At the r2SCAN level, the calcium yttrium hafnium nitride CaY2HfN4 in P2/m shows an imaginary part of the interband dielectric function at 3 eV of 4.8 and an imaginary part of the interband dielectric function at 5 eV of 4.2. At the r2SCAN+rVV10 level, the gallium iodide Ga2I3 in P21/c shows a m*h,b of 0.83 m_e, an effective hole mass 4° away from the [10−1] direction of 1.0 m_e and an effective hole mass along a direction tilted 24° from the normal to the b–c plane of 4.4 m_e.